LAK on r2SCAN geometries predicts that an O atom (bonded to 1 In, 1 Ga and 1 Zn; 3.24 Å from the defect) at an O vacancy (charge 0; the missing O was bonded to 2 In and 1 Ga; nearest metals Ga at 1.4 Å, In at 1.7 Å, In at 2.3 Å, Ga at 3.3 Å and Zn at 3.8 Å) in InGaZnO4 in a low-density amorphous state at 4.75 g/cm³ (remark: such values missed their lab check; a learned potential made the glass) has a C_Q(¹⁷O) of 4.27 MHz.